r2SCAN+rVV10 run on Si(110), with one H on each top Si atom, etch step (*Si)(*SiH)2SiH + H2(g) → (*SiH)2SiH2 + *SiH (H2 breaking the Si-Si back bond), 1.25 nm² cell finished: Si-H distance at the transition state (a bond that the reaction forms, shorter of two) = 1.75 Å, Si-H distance at the transition state (a bond that the reaction forms, longer of two) = 2.15 Å, scissile H–H bond length in the transition-state geometry = 0.89 Å, scissile Si–Si bond length in the transition-state geometry = 3.08 Å, lower limit of the transition-state imaginary vibrational frequency = 935 1/cm
r2SCAN+rVV10 run on N-adatom-decorated GaN(0001)-(2×2) covered with H apart from the reacting site, reaction SiH3* + H* → SiH4(g) (recombinative desorption) at an adatom and the nearest rest atom (N-SiH3 and Ga-H), 1.05 nm² cell finished: d(Si–H) at the TS (bond formed) = 1.54 Å, transition-state interatomic distance of the N–Si bond broken in the reaction = 2.71 Å, transition-state interatomic distance of the Ga–H bond broken in the reaction = 2.12 Å, lower limit of the transition-state imaginary frequency = 74 1/cm
r2SCAN+rVV10 run on SiOCH, modeled as methylated amorphous SiO2 with 2.8 Si-CH3 and 1.4 OH per nm², reaction C4H12NSi* + H2 → C4H13NSi + H* at a full inhibitor layer of bis(dimethylamino)dimethylsilane (bound by SiMe2(NMe2)2 + H* → SiC4H12N* + C2H7N; 0.7 per nm²), 1.45 nm² cell (remark: one patch of a glass that a learned potential made; the slab may have a lower form) finished: d_TS(Si–H) of the bond formed in the reaction = 1.78 Å, d_TS(H–O) of the bond formed in the reaction = 1.36 Å, H-H separation in the transition state, bond broken in the reaction = 0.90 Å, Si–O separation at the saddle point for the bond that breaks = 2.16 Å, TS imaginary frequency (lower bound) = 846 1/cm, zero-point energy correction to the transition-state energy relative to the separated reactants = 0.13 eV
r2SCAN+rVV10 run on bare TiN(100), reaction SiH3(nBu) → SiH2(nBu)* + H* (SiH3(nBu) = butylsilane), 1.16 nm² cell finished: Si–H separation at the saddle point for the bond that breaks = 3.08 Å, TS imaginary frequency (lower bound) = 298 1/cm, zero-point energy correction to the transition-state energy relative to the separated reactants = -0.10 eV
r2SCAN+rVV10 run on amorphous WO3 with 4.1 OH per nm² (a model of tungsten's native oxide), reaction C3H9Si* + H2 → C3H10Si + H* at a full inhibitor layer of (dimethylamino)trimethylsilane (bound by SiMe3(NMe2) + H* → SiC3H9* + C2H7N; 2.7 per nm²), 1.46 nm² cell (remark: one patch of a glass that a learned potential made) finished: d_TS(Si–H) of the bond formed in the reaction = 1.83 Å, d_TS(H–O) of the bond formed in the reaction = 1.63 Å, H-H separation in the transition state, bond broken in the reaction = 0.81 Å, Si–O separation at the saddle point for the bond that breaks = 2.43 Å, TS imaginary frequency (lower bound) = 275 1/cm, zero-point energy correction to the transition-state energy relative to the separated reactants = 0.13 eV
r2SCAN+rVV10 run on Si0.5Ge0.5(100)-(2×1) slab with every dimer atom bonded to a single Cl, etch step (*Si)SiCl3 + H(g) → *Si• + SiHCl3(g) (H• breaking the last Si-Si back bond; once the site has reacted with 2 Cl2), 1.22 nm² cell (remark: includes the strain of a crowded layer; one random arrangement of the alloy; the saddle covers only part of the step) finished: Si-H separation at the saddle point (bond formed in the reaction) = 1.95 Å, Si-Si interatomic distance at the saddle point, a bond the reaction breaks = 2.49 Å, lower limit of the imaginary vibrational frequency at the transition state = 315 1/cm
r2SCAN+rVV10 run on H-covered 4H-SiC(11-20), reaction SiH3(g) + H* → SiH4(g) (abstraction by a radical) at a surface Si atom, 1.07 nm² cell finished: d(Si–H) at the TS (bond formed) = 1.76 Å, transition-state interatomic distance of the Si–H bond broken in the reaction = 1.76 Å, lower limit of the transition-state imaginary frequency = 743 1/cm